Computed values

Compound; Symmetry; Theory; Formation energy [eV per atom]
monoclinic La4Cu2Au5; P2/m, monoclinic; r²SCAN; -0.69
trigonal Rb3CaCd2F9; P-3m1, trigonal; r²SCAN; -3.05
orthorhombic BaLaSi; Pnma, orthorhombic; r²SCAN; -0.51
hexagonal SrRh2Ir3; P6/mmm, hexagonal; r²SCAN; -0.09
orthorhombic Sc7Ru2Se2; Imm2, orthorhombic; r²SCAN; -0.93
Fe2Ni; Pnma; r²SCAN; -0.03
tetragonal AcNiSi3; I4mm, tetragonal; r²SCAN; -0.58
rhombohedral Rb4HgBi2; R-3m, rhombohedral; r2SCAN+rVV10; -0.48